Computed values

| Formula | Case | Method | Remark | Result |
|---|---|---|---|---|
| gallium zinc oxide (amorphous, 2 Ga per 1 Zn) | O atom (bonded to 2 Ga and 1 Zn; 3.72 Å from the defect) at interstitial H (charge +1; as a hydroxyl; nearest metals Ga at 2.4 Å, Ga at 2.5 Å, Zn at 2.5 Å, Ga at 2.6 Å and Ga at 3.4 Å) | HSE06 on r2SCAN geometries | such values missed their lab check; a learned potential made the glass; includes a lasting rearrangement of the glass | oxygen-17 quadrupolar coupling C_Q -5.41 MHz |
| amorphous In-Ga-Zn oxide (In:Ga:Zn = 2:3:1) | O atom (bonded to 1 In and 2 Ga at 1.88 to 2.15 Å), defect-free, quenched sample 8 | r2SCAN with semicore states | such values missed their lab check; a learned potential made the glass | oxygen-17 quadrupolar coupling C_Q 5.47 MHz |
| amorphous In-Ga-Zn oxide (In:Ga:Zn = 2:1:2) | O atom (bonded to 2 In and 1 Ga; to 1 In, 1 Ga and 1 Zn without the defect; 2.58 Å from the defect) at an O vacancy with one H 2.2 Å away (charge -1; as H on metal; the missing O was bonded to 2 In and 1 Zn; the metals nearest to the vacant site are Zn at 1.7 Å, In at 2.0 Å, In at 2.4 Å, Zn at 2.9 Å and Ga at 3.5 Å) | r2SCAN | such values missed their lab check; a learned potential made the glass; metals trap two of the electrons, and in HSE06 such forms are almost never as stable as charge +1 | oxygen-17 quadrupolar coupling C_Q 5.12 MHz; asymmetry parameter of the nuclear quadrupole interaction 0.21 |
| amorphous In-Ga-Zn-O (In:Ga:Zn = 1:4:1) | O atom (bonded to 2 In and 1 Ga; 3.89 Å from the defect) at an O vacancy holding one H (charge -1; as H on metal; the missing O was bonded to 1 In, 2 Ga and 1 Zn; nearest metals Zn at 2.1 Å, In at 2.2 Å, Ga at 2.2 Å, Ga at 2.8 Å and Zn at 3.1 Å) | LAK on r2SCAN geometries | such values missed their lab check; a learned potential made the glass; it may ionize in a larger cell; metals trap two of the electrons, and in HSE06 such forms are almost never as stable as charge +1 | oxygen-17 quadrupolar coupling C_Q 4.58 MHz |